At the rev-vdW-DF2 level, cyclo[C(CH(CH2)(CH3))CHCC(CH3)(O)CHCH]_ad + O_ad → cyclo[C(CH(CH2)2)CHCC(CH3)(O)CHCH]_ad + OH_ad on the (10-15) surface of Ru shows a d(C–H) at the transition state for the bond being cleaved of 1.48 Å, a H-O bond length in the transition state (forming bond) of 1.24 Å, a magnitude of the imaginary vibrational wavenumber at the saddle point, slab kept rigid of 1577 cm-1, a q_ads(TS), net Bader charge of -2.10 e and an E_ZPE(TS) − E_ZPE(IS) of -0.19 eV.